1. Ru2PtPdNi4 in Pmm2, on the lattice of Fe2PtPdNi4: rMS-RPBEl density of states N(E) averaged over approximately E_F ± 0.2 eV 1.565 states/eV per atom